Compound; Symmetry; Method; Result
Y3Al2; P4/mbm; r2SCAN; "width of the hyperbolic region 0.00 eV; mean imaginary part of the interband dielectric function from 800 to 2500 nm 39"
BaCu2Zn; R-3m; r2SCAN; "principal component of the electric field gradient at the barium site -13.3 ×10²¹ V/m²; η_Q(Ba) 0.00; abs(C_Q) for Ba 75.9 MHz; highest Ba NQR frequency 38.0 MHz; principal component of the electric field gradient at the copper site 6.87 ×10²¹ V/m²; η_Q(Cu) 0.00"
Ba2MgGe2O7; P-421m; r2SCAN; "Bader partial charge averaged over Ba sites 1.64 e; Bader partial charge averaged over Mg sites 1.75 e; Bader partial charge averaged over Ge sites 2.40 e; Bader partial charge averaged over O sites -1.41 e"
C18H14ClP; P-1; r2SCAN+rVV10; "electron density-of-states effective mass 6.1 m0; conduction band effective density of states N_c at 300 K 3.7e+20 per cm³; energy difference between the first and second conduction bands 0.01 eV; m_h 17 m0; hole density-of-states effective mass 8.9 m0; VB effective density of states at 300 K 6.7e+20 per cm³"